DFT results

BaKAsO₄ (Pnma, #62) by r2SCAN meta-GGA -> size of the Ba NMR quadrupolar coupling CQ 49.5 MHz, highest nuclear quadrupole resonance frequency of barium 27.4 MHz, electric field gradient Vzz at As 0.96 ×10²¹ V/m², asymmetry parameter η of the As EFG tensor 0.61, size of the As NMR quadrupolar coupling CQ 7.20 MHz, highest nuclear quadrupole resonance frequency of arsenic 3.81 MHz
PdRbCsBr₄ (Pmmm, #47) by r2SCAN+rVV10 -> size of the Rb NMR quadrupolar coupling CQ 5.92 MHz, highest nuclear quadrupole resonance frequency of rubidium 3.25 MHz, electric field gradient Vzz at Br 37.1 ×10²¹ V/m², asymmetry parameter η of the Br EFG tensor 0.17, size of the Br NMR quadrupolar coupling CQ 277 MHz, highest nuclear quadrupole resonance frequency of bromine 139 MHz
Al₈Cu₄Hf (I4/mmm, #139) by r2SCAN meta-GGA -> size of the Cu NMR quadrupolar coupling CQ 10.6 MHz, highest nuclear quadrupole resonance frequency of copper 5.39 MHz
VRu₂Ge (P4/mmm, #123) by r2SCAN meta-GGA -> size of the V NMR quadrupolar coupling CQ 2.69 MHz, highest nuclear quadrupole resonance frequency of vanadium 0.577 MHz, electric field gradient Vzz at Ge 4.92 ×10²¹ V/m², asymmetry parameter η of the Ge EFG tensor 0.00, size of the Ge NMR quadrupolar coupling CQ 23.3 MHz, highest nuclear quadrupole resonance frequency of germanium 3.89 MHz
PtCuO₂ (Pmna, #53) by r2SCAN+U -> size of the O NMR quadrupolar coupling CQ 2.57 MHz, highest nuclear quadrupole resonance frequency of oxygen 0.726 MHz
BiRa₂TlO₆ (I4/m, #87) by r2SCAN meta-GGA -> size of the Bi NMR quadrupolar coupling CQ 62.6 MHz, highest nuclear quadrupole resonance frequency of bismuth 10.4 MHz
CuPd₆Ba₂Sb (C2/m, #12) by r2SCAN meta-GGA -> size of the Cu NMR quadrupolar coupling CQ 30.0 MHz, highest nuclear quadrupole resonance frequency of copper 15.2 MHz, electric field gradient Vzz at Sb -12.8 ×10²¹ V/m², asymmetry parameter η of the Sb EFG tensor 0.14, size of the Sb NMR quadrupolar coupling CQ 168 MHz, highest nuclear quadrupole resonance frequency of antimony 50.0 MHz
LaPtCuGa5 (Imm2) by r2SCAN meta-GGA -> size of the Cu NMR quadrupolar coupling CQ 10.3 MHz, highest nuclear quadrupole resonance frequency of copper 5.14 MHz
RbCuFeP₂O₈ (P2₁/c, #14) by r2SCAN+U -> size of the Cu NMR quadrupolar coupling CQ 93.6 MHz, highest nuclear quadrupole resonance frequency of copper 50.0 MHz, electric field gradient Vzz at Fe 3.19 ×10²¹ V/m², asymmetry parameter η of the Fe EFG tensor 0.44
MgPdAl (Imma) by r2SCAN meta-GGA -> size of the Pd NMR quadrupolar coupling CQ 132 MHz, highest nuclear quadrupole resonance frequency of palladium 39.6 MHz, electric field gradient Vzz at Al -2.55 ×10²¹ V/m², asymmetry parameter η of the Al EFG tensor 0.10, size of the Al NMR quadrupolar coupling CQ 9.02 MHz, highest nuclear quadrupole resonance frequency of aluminum 2.70 MHz
Ga₃Au₄CuSr₂ (P-4m2, #115) by r2SCAN meta-GGA -> size of the Cu NMR quadrupolar coupling CQ 11.6 MHz, highest nuclear quadrupole resonance frequency of copper 5.82 MHz
BaAu4Al4 (I4/m) by r2SCAN meta-GGA -> size of the Al NMR quadrupolar coupling CQ 4.76 MHz, highest nuclear quadrupole resonance frequency of aluminum 1.29 MHz
RhNiCa₂Si₂ (P-4m2, #115) by r2SCAN meta-GGA -> size of the Ni NMR quadrupolar coupling CQ 9.32 MHz, highest nuclear quadrupole resonance frequency of nickel 4.66 MHz, electric field gradient Vzz at Rh -0.94 ×10²¹ V/m², asymmetry parameter η of the Rh EFG tensor 0.00, electric field gradient Vzz at Si -0.59 ×10²¹ V/m², asymmetry parameter η of the Si EFG tensor 0.39
Co₉Ta₂La (R-3m, #166) by r2SCAN meta-GGA -> size of the Ta NMR quadrupolar coupling CQ 1002 MHz, highest nuclear quadrupole resonance frequency of tantalum 215 MHz
Sr3Ni2Zn2As4 (P-3m1) by r2SCAN meta-GGA -> size of the Zn NMR quadrupolar coupling CQ 5.29 MHz, highest nuclear quadrupole resonance frequency of zinc 1.59 MHz
Sn₃MnNa₃Se₈ (R-3m, #166) by r2SCAN+rVV10 -> size of the Mn NMR quadrupolar coupling CQ 3.85 MHz, highest nuclear quadrupole resonance frequency of manganese 1.12 MHz, electric field gradient Vzz at Sn 6.32 ×10²¹ V/m², asymmetry parameter η of the Sn EFG tensor 0.04